We ran DFT-r2SCAN on Y2C3N6 in C2/m (+1.2% biaxial strain in the (001) plane) and found that its E$_{strain}$ is 1.935 meV/atom and its average in-plane stress (tensile positive) is 1.988 GPa.
When trigonal AlB$_7$N$_8$ in P3m1 (-0.5% biaxial strain in the (0001) plane) is calculated with DFT-r2SCAN, the E$_{strain}$ is 1.093 meV/atom and the average in-plane stress (tensile positive) is -4.745 GPa.
When monoclinic LaIn$_2$BiTe$_4$ in P2/m (+2.4% biaxial strain in the (001) plane) is calculated with SevenNet-l3i5 (machine-learned potential), the E$_{strain}$ is 3.937 meV/atom and the average in-plane stress (tensile positive) is 0.690 GPa.
We ran DFT-PBEsol on Cd5SeTe4 in R3m (-1% biaxial strain in the (0001) plane) and found that its E$_{strain}$ is 1.537 meV/atom and its average in-plane stress (tensile positive) is -0.753 GPa.
When C15 TaV2 in Fd-3m (-1% uniaxial strain along [110]) is calculated with PET-OMat-S (machine-learned potential), the E$_{strain}$ is 0.481 meV/atom and the tension-positive uniaxial stress is -1.021 GPa.
We ran EAM (force field) on CuAl2-type Ta$_2$Ni (+3% biaxial strain in the (001) plane, other dimensions held) and found that its E$_{strain}$ is 34.37 meV/atom and its average in-plane stress (tensile positive) is 11.32 GPa.
We ran DFT-PBEsol on monoclinic ordered Ga$_{0.25}$Al$_{0.75}$N in Cm (-1.5% biaxial strain in the (001) plane, other dimensions held) and found that its E$_{strain}$ is 7.717 meV/atom and its average in-plane stress (tensile positive) is -7.516 GPa.
When Heusler FeCo2Ge in Fm-3m (+2.4% uniaxial strain along [110]) is calculated with SevenNet-0 (machine-learned potential), the E$_{strain}$ is -1.947 meV/atom and the tension-positive uniaxial stress is 0.676 GPa.
We ran DFT-r2SCAN on Li2MgZnN2 in R3m (+4.5% shear strain between [11-20] and [1-100]) and found that its E$_{strain}$ is 5.714 meV/atom and its shearing stress is 4.116 GPa.
When rhombohedral ordered Ga$_{0.5}$Al$_{0.5}$As$_{0.5}$Sb$_{0.5}$ in R3m (+4.5% shear strain between [11-20] and [0001]) is calculated with DFT-PBEsol, the E$_{strain}$ is 4.779 meV/atom and the shearing stress is 1.325 GPa.
We ran DFT-r2SCAN on ZnBeSe2 in I-42d (+3% shear strain between [110] and [001]) and found that its E$_{strain}$ is 2.982 meV/atom and its shearing stress is 1.611 GPa.
When tetradymite-type Bi$_2$Te$_2$Se in R$\bar{3}$m (+3.6% shear strain between [11-20] and [1-100]) is calculated with rVV10, the E$_{strain}$ is 3.592 meV/atom and the shearing stress is 0.935 GPa.